DFT results

BaInP in Pnma, No. 62 by GGA-PBEsol (remark: without LO-TO splitting) → highest phonon wavenumber at q = 0 (without LO–TO splitting) 297 1/cm
Cu2ZnCl4 in I-42m by GGA-PBEsol (remark: without LO-TO splitting) → highest phonon wavenumber at q = 0 (without LO–TO splitting) 288 1/cm